| Crystal | Symmetry | Case | Method | Result |
|---|---|---|---|---|
| Bi$_{2}$SF$_{4}$ | R-3m | - | G₀W₀@r²SCAN | bandgap calculated with G0W0 3.63 eV |
| Mg$_{3}$ZnIn$_{8}$S$_{16}$ | Pm | - | HSE06 | calculated E$_{g}$^dir 2.08 eV |
| ReCoNi$_{12}$Zn$_{2}$ | P4/mmm | - | r²SCAN | maximum atomic magnetic moment μ$_{max}$ 2.09 μ_B; saturation magnetisation μ_0M_s 0.36 T; abs((N_↑ − N_↓)/(N_↑ + N_↓)) at E$_{F}$ 55 %; E(lowest non-FM order) − E(FM) 15 meV per magnetic atom |
| spinel Li$_{2}$MgMn$_{3}$O$_{8}$ | - | (100) slab | r²SCAN | E$_{surf}$ 1.34 J/m2 |
| Ca6Mg6Pd6H | P-6 | no spin | r²SCAN | mean atomic volume 21.3 Å³/atom |
| LaMgPdGe$_{2}$ | I-4m2 | - | r²SCAN | mean atomic volume 20.3 Å³/atom |
| InTe | R3m | - | r²SCAN | magnetization M 0.00 Bohr magnetons per atom |
| BaCaCo$_{2}$Si$_{2}$ | Pmma | - | r²SCAN | magnetization M 0.00 Bohr magnetons per atom |
| Hf$_{2}$Ge$_{2}$SbTe | P4mm | - | r²SCAN | mean atomic volume 21.0 Å³/atom |
| Ba3H | P6322 | - | r²SCAN | mean atomic volume 45.0 Å³/atom |
| InCrNbO$_{7}$ | P3 | - | r²SCAN+rVV10 | K$_{0}$ 57 GPa |
| Li$_{4}$Sc$_{3}$Zr$_{7}$Ir$_{8}$Cu$_{3}$Sn$_{6}$Sb$_{4}$ | Pm | - | r²SCAN | density 9.56 g/cm³; E$_{hull}$ (compound itself excluded from the hull) 29 meV/atom; cohesive energy 5.32 eV atom⁻¹; DOS at E$_{F}$ 0.04 per eV per atom |